Simulation summary

compound  system  method  remark  ¹¹⁵In quadrupolar coupling constant C_Q [MHz]
amorphous multicomponent oxide with In, Ga and Zn cations in a mole ratio of 2:2:1  In atom (bonded to 6 O at 2.05 to 2.47 Å), quenched structure 8, no defects  HSE06 on r²SCAN geometries  such values missed their lab check, which had only other elements; a learned potential made the glass; the sign means little, as η is near 1  227